Simulation summary

S-for-Si substitution at plane 2, site 1 (4-fold coordinated by Si) in a-Ti₀.₅₀Si₀.₅₀-on-Si contact sample 14 / HSE06 + SOC / segregation energy relative to the bulk -2.22 eV / change in electron Schottky barrier height -0.01 eV
O/Rh(111) system at an applied strain of +1.5% / BEEF-vdW (VASP, free layers: 2, k points: 12, layers: 4) / E_ads(O) at 1/4 ML -1.81 eV
Si diffusion via Si⁰-Si⁺-O at the -3.0%-strained SiO₂/Si(001) interface (model A, entry 18, d(Si-Si) = 2.35 Å, ∠Si-O-Si = 139°) / HSE06 (CP2K, on relaxed structures, arrangements: 3) / energy difference for the hop (final minus initial) -0.660 eV
a Σ19(331) grain boundary in Rh with N in hole 1 / LDA (CP2K, on a learned potential's structure, grid ry: 600, mesh ang: 28, transmission mesh ang: 130) / specific resistance γR 0.694 fΩ m²
Se for Ge in plane 3 (site 3, with 1 Ti, 1 Ge and 2 Si as neighbours) at a contact of amorphous Ti0.62(Si,Ge)0.38 on Si0.5Ge0.5, sample 3 / r²SCAN / volume increase due to the dopant 0.783 Å³ / energy left over after taking out the dopant atom 0.00025 eV / unsigned residual change in volume following dopant removal 0.21 Å³
B hopping along Si⁰-Si²⁺-O at a Si(001)/SiO2 interface, model A (entry 34: Si-Si 2.38 Å, Si-O-Si 142°) / HSE06 (CP2K, on relaxed structures, arrangements: 3, auxiliary basis: admm-tz2p) / energy difference for the hop (final minus initial) -0.490 eV
Cu Σ5(310) GB with interstitial O (site 1) and substitutional S (large-volume site) / r²SCAN / average segregation energy per defect -1.24 eV / grain boundary energy -0.99 J/m² / excess free volume 1.77 angstrom
Al-for-Si substitution at plane 3, site 1 (4-fold coordinated by Si) in a-Ti₀.₅₀Si₀.₅₀-on-Si contact sample 2 / HSE06 + SOC / segregation energy relative to the bulk -1.35 eV / change in electron Schottky barrier height 0.280 eV
antimony interstitial at site 1 (1 Ti, 4 Ge and 5 Si neighbours) in an amorphous Ti₀.₅₀(Si,Ge)0.50 contact layer on Si₀.₅Ge₀.₅ (sample 14) / r²SCAN / volume increase due to the dopant 36.3 Å³ / energy left over after taking out the dopant atom 0.00015 eV / unsigned residual change in volume following dopant removal 0.072 Å³
amorphous Co₀.₅₀Si₀.₅₀ contact on Si (sample 1) with As in place of the Si atom at site 2 in the film (adjacent to 4 Co and 2 Si) / r2SCAN (VASP, unrelaxed, k points: 2, spin: False) / segregation energy relative to the bulk -0.21 eV / change in electron Schottky barrier height -0.04 eV
S substituting for Si at site 1, coordinated by 3 Ge and 1 Si, in an amorphous Ti₀.₅₀(Si,Ge)0.50 contact layer on Si₀.₅Ge₀.₅ (wide sample 6) / r2SCAN (VASP, unrelaxed, k points: 3) / segregation energy relative to the bulk -1.70 eV / change in electron Schottky barrier height -0.277 eV
O/Fe(1 ML)/Co(0001) (ε = +5%) / the mean of r2SCAN and BEEF-vdW / E_ads(O) at 1/4 ML -3.83 eV / energy of surface–subsurface layer interchange in the presence of chemisorbed O 0.20 eV per atom
a Σ3(112) grain boundary in W with O in hole 1 / PET-MAD (a learned potential) / average segregation energy per defect -2.32 eV / excess free volume 0.507 angstrom
oxygen adsorbed on a single atomic layer of ruthenium on rhenium (0001) after a dose of 1000 langmuir of O₂ at 250 kelvin / BEEF-vdW (VASP) / differential O adsorption energy at the final coverage -1.82 eV / mean ΔE_ads per adsorbed O atom -2.19 eV
oxygen adsorbed on a single atomic layer of rhodium over osmium on platinum (111) / RPA (VASP, free layers: 2, k points: 12, layers: 4) / E_ads(O) at 1/4 ML -1.84 eV / oxygen adsorption energy for the coverage step from 1/4 to 1/2 ML -1.40 eV
Ru (101̄5) grain boundary with interstitial C at sites 1 and 3 and substitutional O at the tight site / r2SCAN (our DFT code, on a learned potential's structure, coarse mesh) / average segregation energy per defect -1.39 eV
oxygen on Co(0001), after 10 L of O2 at 300 K / the mean of r2SCAN and BEEF-vdW (remark: a bulk oxide is more stable) / differential O adsorption energy at the final coverage -2.20 eV / mean ΔE_ads per adsorbed O atom -2.46 eV
oxygen adsorbed on a single atomic layer of rhodium on ruthenium (0001) after a dose of 250 langmuir of O₂ at 200 kelvin / kinetic Monte Carlo on r2SCAN (VASP) / oxygen surface coverage 0.37 ML
a Σ5(210) grain boundary in Rh with F in hole 1 / r²SCAN / average segregation energy per defect -1.56 eV / excess free volume 0.798 angstrom / specific resistance γR 0.488 fΩ m²
O hopping along O-Si⁴⁺-O at a Si(110)/SiO2 interface, model B (around 23: Si-O-Si 139° and 128°) / HSE / formation energy referenced to the atom in crystalline Si 4.46 eV / energy difference for the hop (final minus initial) -0.250 eV / diffusion barrier 1.74 eV
Mo Σ3(111) GB + C_i (site 1, 3× cell) / LDA (CP2K, on a learned potential's structure, mesh ang: 28, transmission mesh ang: 130) / specific resistance γR 0.803 fΩ m²
oxygen on a monolayer of Rh on Ir(111), after 30 L of O2 at 400 K / kinetic Monte Carlo on BEEF-vdW (VASP) / oxygen surface coverage 0.50 ML
O/Ni(111) after exposure to 3 L of O₂ at 300 K / kinetic Monte Carlo on the mean of r2SCAN and BEEF-vdW (remark: a bulk oxide is more stable) / oxygen surface coverage 0.29 ML
antimony diffusing via Si⁰–Si³⁺–O at the SiO₂/Si(001) interface strained by -0.5% (model A, entry 1: d(Si–Si) = 2.39 Å, ∠Si–O–Si = 118°) / HSE / diffusion barrier 0.91 eV
germanium diffusion via Si⁰–Si²⁺–O in Si(001)/SiO₂ interface model A (entry 38, d(Si–Si) = 2.34 Å, ∠Si–O–Si = 143°) / r2SCAN (CP2K, relaxed) / formation energy referenced to the atom in crystalline Si 4.70 eV
C hopping along Si⁰-Si²⁺-O at a Si(001)/SiO2 interface, model B (entry 38: Si-Si 2.33 Å, Si-O-Si 147°) / HSE06 (CP2K, on a learned potential's structure) / diffusion barrier 2.68 eV
P-doped a-Zr₀.₅₀Si₀.₅₀/Si contact sample 2 (dopant on Si site 2, layer 2, coordination: 1 Zr + 4 Si) / r²SCAN / volume increase due to the dopant -3.03 Å³ / energy left over after taking out the dopant atom 0.00077 eV / unsigned residual change in volume following dopant removal 0.032 Å³
(101̄1) Ru GB with O solute in interstitial void 1 / r²SCAN / excess free volume 0.598 angstrom / specific resistance γR 0.827 fΩ m²
Σ9(221) copper grain boundary containing an interstitial oxygen impurity at position 1 / r²SCAN / average segregation energy per defect -0.94 eV / grain boundary energy 0.0800 J/m² / excess free volume 0.449 angstrom / specific resistance γR 0.825 fΩ m²
Mo Σ9(114) GB with interstitial S (site 1), interstitial C (site 3) and substitutional S (small-volume site) / LDA (SIESTA, on a learned potential's structure, single-ζ) / specific resistance γR 1.514 fΩ m²
Σ9(221) grain boundary in Co with C at interstitial sites 1 and 3 / r²SCAN / average segregation energy per defect -0.53 eV / grain boundary energy 0.35 J/m² / excess free volume 0.504 angstrom
Σ19(331) grain boundary in Rh, second form, with O for its tight atom / r²SCAN / average segregation energy per defect -1.35 eV / grain boundary energy 0.0300 J/m² / excess free volume 0.710 angstrom